| crystal | functional | remark | result |
|---|---|---|---|
| cyclo[CCCCHCHCH]* → CCHCHCHCC* on Mo(321) | rev-vdW-DF2 | the barrier may be too low, as DFT didn't follow the whole path | r‡(C–C), breaking bond 2.07 angstrom; rigid-slab imaginary frequency at the first-order saddle point, given as a positive number 135 cm-1; net charge on the adsorbate at the saddle point (Bader partitioning) -2.32 e; ZPE difference between transition state and initial state -0.05 eV |
| the reaction CHCHCHCHCHCHCCH* → CHCHCHCHCCH* + C2H2* on Al-terminated θ-CuAl2(001) | rev-vdW-DF2 | the surface itself rearranges | r‡(C–C), breaking bond 2.22 angstrom; rigid-slab imaginary frequency at the first-order saddle point, given as a positive number 217 cm-1; net charge on the adsorbate at the saddle point (Bader partitioning) -5.02 e; ZPE difference between transition state and initial state -0.08 eV |
| *CCHCHCHC → *CHCHC + *CHC on the Si-terminated (111) facet of NiSi2 | rev-vdW-DF2 | the surface itself rearranges | r‡(C–C), breaking bond 1.96 angstrom; rigid-slab imaginary frequency at the first-order saddle point, given as a positive number 463 cm-1; net charge on the adsorbate at the saddle point (Bader partitioning) -3.27 e; ZPE difference between transition state and initial state -0.11 eV |
| the reaction CCHCHCCHC* → CHCCHCHC* + C* on Rh(111) | rev-vdW-DF2 | - | r‡(C–C), breaking bond 2.15 angstrom; rigid-slab imaginary frequency at the first-order saddle point, given as a positive number 275 cm-1; net charge on the adsorbate at the saddle point (Bader partitioning) -0.73 e; ZPE difference between transition state and initial state -0.05 eV |
| dissociation step *CH3C(C)O → *CH3CO + *C on the (0001) facet of Ru | rev-vdW-DF2 | - | r‡(C–C), breaking bond 1.92 angstrom; rigid-slab imaginary frequency at the first-order saddle point, given as a positive number 341 cm-1; net charge on the adsorbate at the saddle point (Bader partitioning) -0.87 e; ZPE difference between transition state and initial state -0.04 eV |
| CH2CCH* dissociation into CH2C* and CH* on Ir(111) | rev-vdW-DF2 | - | r‡(C–C), breaking bond 2.22 angstrom; rigid-slab imaginary frequency at the first-order saddle point, given as a positive number 199 cm-1; net charge on the adsorbate at the saddle point (Bader partitioning) -0.50 e; ZPE difference between transition state and initial state -0.05 eV |
| reaction C2H5* → CH3* + CH2* on Si-terminated MnP-type RhSi(011) (axes b < a < c) | rev-vdW-DF2 | - | r‡(C–C), breaking bond 2.11 angstrom; rigid-slab imaginary frequency at the first-order saddle point, given as a positive number 422 cm-1; net charge on the adsorbate at the saddle point (Bader partitioning) -0.54 e; ZPE difference between transition state and initial state -0.10 eV |
| dissociation step *CHC → *CH + *C on the (111) facet of Cu | rev-vdW-DF2 | the saddle has no imaginary mode on a rigid slab | r‡(C–C), breaking bond 2.48 angstrom; net charge on the adsorbate at the saddle point (Bader partitioning) -1.00 e; ZPE difference between transition state and initial state -0.06 eV |
| C2H2_ad → 2 CH_ad on Al/Rh-terminated RhAl(110) | rev-vdW-DF2 | - | r‡(C–C), breaking bond 2.29 angstrom; rigid-slab imaginary frequency at the first-order saddle point, given as a positive number 274 cm-1; net charge on the adsorbate at the saddle point (Bader partitioning) -1.72 e; ZPE difference between transition state and initial state -0.10 eV |